Compound & Space group & System & Method & Result & expt. \\
\hline
RbRhSe$_{2}$ & R3m & - & GW (G0W0 from r2SCAN) & calculated smallest direct gap 1.706 eV & - \\
magnesium monoxide & R3m & on the lattice of ZnO & PBEsol+D3(BJ) & calculated smallest direct gap 3.683 eV & unstrained MgO (Fm-3m): band gap 7.7 eV (approximate) \\
rhombohedral KNbO3 & R3m & - & r2SCAN0 & calculated smallest direct gap 5.766 eV & - \\
burnt lime & - & - & HSE06 & calculated smallest direct gap 5.747 eV & smallest direct gap 6.88 eV (NaCl type, single crystal, 2 K, direct gap at X point) \\
Al$_{4}$P$_{3}$Sb & I-42m & - & HISS & calculated smallest direct gap 2.151 eV & - \\
Rb$_{2}$AsI$_{5}$ & I4mm & - & HISS & calculated smallest direct gap 3.078 eV & - \\
K$_{2}$AuAs & Cmcm & - & r2SCAN+rVV10 & calculated smallest direct gap 1.222 eV & - \\
SnSiGe$_{2}$ & P-4m2 & -0.75% biaxial strain in the (001) plane & HSE06 & calculated smallest direct gap 0.774 eV & - \\
NaLiZnTe$_{2}$ & P3m1 & - & CAM-B3LYP & calculated smallest direct gap 4.282 eV & - \\
Cu2TlAlS4 & I-42m & - & HSE12s & calculated smallest direct gap 1.210 eV; hole mass (harmonic mean over directions) 0.468 m_e & - \\
CsLi2Sb & Pmmn & - & DD-RSH-CAM & calculated smallest direct gap 1.768 eV & - \\
MgZnSe$_{2}$ & R-3m & - & SG4 & calculated smallest direct gap 0.648 eV & - \\
Ge$_{2}$BiSbSe$_{5}$ & Cm & +0.5% uniaxial strain along [100] & evGW@r2SCAN & calculated smallest direct gap 0.486 eV & - \\
BiSbTe5 & Cm & -1% uniaxial strain along [010] & DD-r2SCANH & calculated smallest direct gap 0.846 eV & - \\
Cu$_{2}$CdSiSeTe$_{3}$ & Cm & - & GW (G0W0 from HSE06) & calculated smallest direct gap 1.228 eV & - \\
Li$_{3}$AgCl$_{4}$ & R3m & -1% biaxial strain in the (0001) plane & GW (G0W0 from HSE06) & calculated smallest direct gap 5.541 eV & - \\